Computed values

Q: What does r2SCAN give for Cs at the Ba position (Cs_Ba) in Ba1 Pd5 (No. 191) (substituted fraction x = 1/6)?
A: The ΔE_sub is 3.14 eV.

Q: What does PBEsol give for Hg substituting for In in ScInMnSe3 (Cmcm) (1 in 6) (remark: not the ground state)?
A: The ΔE_sub is 0.29 eV.